Au3 Ge1 (space group #221)
functional: DFT (LDA)
Voigt-Reuss-Hill Poisson ratio ν_VRH: 0.456
longitudinal sound velocity vl (polycrystalline): 3.279 km s⁻¹
transverse sound velocity vt of the polycrystalline aggregate: 0.933 km s⁻¹
ΘD (elastic): 123.0 K

Co1 Cu1 Pt1 (space group #44)
functional: DFT-PBEsol
Voigt-Reuss-Hill Poisson ratio ν_VRH: 0.321
longitudinal sound velocity vl (polycrystalline): 4.938 km s⁻¹
transverse sound velocity vt of the polycrystalline aggregate: 2.534 km s⁻¹
ΘD (elastic): 364.6 K

Pt1 Ta1 (space group #51)
functional: DFT-PBEsol
Voigt-Reuss-Hill Poisson ratio ν_VRH: 0.305
longitudinal sound velocity vl (polycrystalline): 4.691 km s⁻¹
transverse sound velocity vt of the polycrystalline aggregate: 2.486 km s⁻¹
ΘD (elastic): 328.6 K

V3PtN (space group Pm-3m)
functional: DFT-HSE06
Voigt-Reuss-Hill Poisson ratio ν_VRH: 0.334
longitudinal sound velocity vl (polycrystalline): 6.465 km s⁻¹
transverse sound velocity vt of the polycrystalline aggregate: 3.226 km s⁻¹
ΘD (elastic): 474.5 K